Calculated properties

Task: estimate the PBE0-D3(BJ)/SMD//B3LYP-D4 with no outer waters and a literature proton hydration energy result for the aqueous equilibrium [TeCl3(OH)(H2O)] + Cl⁻ + H⁺ ⇌ [TeCl4(H2O)2] (remark: not checked against measurements, and ωB97M-V/SMD's mean absolute error on binding constants is 8.1 log units).
Answer: log_10 K (25 °C) 1.7

Q: What does rev-vdW-DF2//r²SCAN+rVV10 give for the reaction O-H* + O-GaMe2* → (O)2GaMe* + CH4 (later ligand exchange; following O-H* + GaMe3 → O-GaMe2* + CH4; the grafted Ga is bonded to one O and one OH of the surface) on hydroxylated bixbyite In2O3(111) surface with a bridging OH density of 3.4 nm⁻² (1.78 nm² supercell) (remark: not checked against measurements)?
A: The reaction energy to infinitely separated products (best site among those sampled) is 0.49 eV.